{"formula": "tantalum niobium nitride Ta5NbN6", "sg": "Cm", "case": "+1% biaxial strain in the (010) plane, other dimensions held", "xc": "DFT-r2SCAN", "mean distance to the nearest neighbour [Å]": 2.096, "shortest distance from Ta to its first shell of neighbours [Å]": 2.054, "longest distance from Ta to its first shell of neighbours [Å]": 2.185}
{"formula": "Mo3WSe2Te6", "sg": "P-6m2", "case": "+2.25% shear strain between [11-20] and [1-100]", "xc": "rev-vdW-DF2", "mean distance to the nearest neighbour [Å]": 2.666, "shortest distance from Se to its first shell of neighbours [Å]": 2.562, "longest distance from Se to its first shell of neighbours [Å]": 2.579}